Simulation summary

Al(N(CH₃)₂)F on the Al-terminated Ni₂Al₃(101̄1) surface was studied in optB88-vdW//rev-vdW-DF2 (remark: the same calculation in rev-vdW-DF2 missed its lab check), where its formation energy w.r.t. Al(s) + CH₄(g) + NH₃(g) + HF(g) + H₂(g) equals -1.71 eV. Ti(CH3) adsorbed on Si/Ti-terminated C54-TiSi2(131) (axes a < b < c) was studied in r2SCAN+rVV10//rev-vdW-DF2 (remark: the same calculation in rev-vdW-DF2 missed its lab check), where its E_form (ref. Ti(s), CH₄(g), H₂(g)) equals -0.18 eV. Zr(cyclo[C(CH3)CHCCHCH])(MeCp) adsorbed on Al-terminated D023-ZrAl3(110) was studied in rev-vdW-DF2 (remark: this method missed its lab check; an adsorbate's ring lies on the surface, and has nearly left its metal), where its E_form (ref. Zr(s), CH₄(g), H₂(g)) equals 9.52 eV. Within HSE06, oxygen interstitial close to the SiO₂/Si₃N₄ interface (1.5 Å into the amorphous Si3N4 from interface 2, bonded to 3 Si at charge +2, bonded to 2 Si at charge -2, Fermi level at the VBM of amorphous Si3N4, against O2 molecules) (remark: one site in one model; includes a wider rearrangement of the stack; the defect moves or rebonds away from this site; not checked against measurements) is found to have an E^f (q = +2) of -0.26 eV and an E^f (q = +1) of -0.38 eV.